r2SCAN meta-GGA run on amorphous indium gallium zinc oxide with an atomic ratio of In:Ga:Zn = 3:2:1, O atom (bonded to 2 In and 2 Ga; 3.39 Å from the defect) at an O vacancy holding one H (charge +1; as H on metal; the missing O was bonded to 2 In, 1 Ga and 1 Zn; nearest metals Ga at 1.9 Å, Zn at 2.1 Å, In at 2.3 Å, In at 2.7 Å and In at 3.2 Å) (remark: such values missed their lab check; a learned potential made the glass) finished: ¹⁷O quadrupolar coupling constant C_Q = 2.77 MHz, EFG asymmetry parameter η = 0.57
LAK on r²SCAN geometries run on amorphous Ga2O3, O atom (bonded to 4 Ga; 2.72 Å from the defect) at interstitial H (charge -1; as H on metal; nearest metals Ga at 1.6 Å, Ga at 2.0 Å, Ga at 2.7 Å, Ga at 2.9 Å and Ga at 2.9 Å) (remark: such values missed their lab check; a learned potential made the glass; usually not the lowest form at this charge) finished: ¹⁷O quadrupolar coupling constant C_Q = 2.74 MHz
LAK on r²SCAN geometries run on amorphous indium gallium zinc oxide with an atomic ratio of In:Ga:Zn = 1:4:1, O atom (bonded to 3 Ga; 2.32 Å from the defect) at interstitial H (charge +1; as a hydroxyl; nearest metals Ga at 2.4 Å, Ga at 2.4 Å, Ga at 2.7 Å, In at 3.1 Å and Ga at 3.1 Å) (remark: such values missed their lab check; a learned potential made the glass) finished: ¹⁷O quadrupolar coupling constant C_Q = 4.21 MHz
HSE06 on r²SCAN geometries run on amorphous In-Ga-Zn oxide (In:Ga:Zn = 2:3:1), O atom (bonded to 2 Ga and 1 Zn; 3.74 Å from the defect) at an O vacancy (charge +2; the missing O was bonded to 2 Ga and 1 Zn; nearest metals Zn at 2.2 Å, In at 2.5 Å, Ga at 2.7 Å, Ga at 3.0 Å and Zn at 3.2 Å) (remark: such values missed their lab check; a learned potential made the glass) finished: ¹⁷O quadrupolar coupling constant C_Q = 5.70 MHz